With r2SCAN+U, with Gd³⁺ and U = 5 eV, we obtain for hexagonal BaGdPd$_2$P$_2$ in P6$_3$/mmc (U: 5, valence: 3) a position of the highest occupied 4f level (r2SCAN+U) of -8.0 eV and a lowest-lying empty 4f level position calculated with r2SCAN + Hubbard U of 3.8 eV.